Simulation summary

formula; symmetry; method; formation energy [eV per atom]
PaInBa2O6; I4/m, no. 87; r2SCANh; -3.17
CoNiYO4; P21/m, no. 11; r2SCAN+U; -2.14
SnLu2O4; P2/c, no. 13; r2SCAN+rVV10; -3.12
SnBiLaS5; Pnma, no. 62; r2SCAN+rVV10; -1.12
Fe11Ti4O20; C2/c; r2SCAN+U; -2.13
Nb2Rh2B3; C2/c; r2SCAN; -0.57
Cs2TeO3; P-3m1, no. 164; r2SCAN; -1.61
Sn3AlSb3; P-3m1, no. 164; r2SCAN+rVV10; -0.05
WY2BaTe6; P-1, no. 2; r2SCAN; -1.21
VSb2Se6; P-31m; r2SCAN+rVV10; -0.45
Mn4Ti5; P-3m1, no. 164; r2SCAN; -0.10
InPdMgSb3; R3m, no. 160; r2SCAN+rVV10; -0.24